According to SevenNet-l3i5 (machine-learned potential), rhombohedral SnTiO$_2$ in R$\bar{3}$m has an energy of formation of -2.06 eV/atom.
At the revPBE level, rhombohedral ordered In$_{0.5}$Al$_{0.5}$N in R$\bar{3}$m shows an energy of formation of -0.14 eV/atom.
At the optB88-vdW level, Pb2ZrRuO6 in I4/m (remark: doubtful: it includes the strain energy of another functional's geometry) shows an energy of formation of -2.02 eV/atom.
At the DFT (PBE) level, TaNbRu5Rh in Pmm2 shows an energy of formation of -0.23 eV/atom.
At the DFT-LDA level, an ultrathin sheet of MgCl$_2$ shows an energy of formation of -2.16 eV/atom.
At the PET-MAD-S 1.6 (machine-learned potential) level, tetragonal Ge$_2$BC$_2$ in I4/mmm shows an energy of formation of 0.99 eV/atom.
According to DFT (PBE), hexagonal ordered Sn$_{1.5}$Ge$_{0.5}$C in P6$_3$mc has an energy of formation of 0.78 eV/atom.
At the PET-OMat-S (machine-learned potential) level, monoclinic CoNiGeSi in Pm shows an energy of formation of -0.36 eV/atom.
According to DFT (PBEsol), rhombohedral YAlPAs in R3m has an energy of formation of -0.65 eV/atom.
According to PET-MAD-S 1.6 (machine-learned potential), orthorhombic YIn$_3$N$_4$ in Pmmm has an energy of formation of -0.46 eV/atom.
According to MACE-MPA-0 (machine-learned potential), tetragonal Fe$_2$CoNi in P4mm has an energy of formation of 0.01 eV/atom.
According to r2SCAN meta-GGA, monoclinic MgGeO$_2$ in C2/m (remark: doubtful: it includes the strain energy of another functional's geometry) has an energy of formation of -2.05 eV/atom.